formula, symmetry, theory, net magnetization [Bohr magnetons per atom]
Ti3TaC4, "Pm-3m, cubic", r²SCAN, 0.00
GeI3, "Pnma, orthorhombic", r²SCAN+rVV10, 0.00
Y2OsGa3, Cm, r²SCAN, 0.00
ZnFeCrO4, Imma, HSE, 0.29
Rb2AsS3, "C2/m, monoclinic", r²SCAN+rVV10, 0.00
ScSbTe, "Pnma, orthorhombic", r²SCAN+rVV10, 0.00
Nb2Co, "I4/mcm, tetragonal", r²SCAN, 0.00
Fe5Pd7, C2/m, r²SCAN, 1.48
wolframite-type MgWO4, "P2/c, monoclinic", r²SCAN, 0.00
Sc4GeN3, "P63/mmc, hexagonal", r²SCAN+rVV10, 0.00
LaNbSi, "P4/nmm, tetragonal", GGA-PBEsol, 0.00
La8Ge5Te, "I-4, tetragonal", r²SCAN, 0.00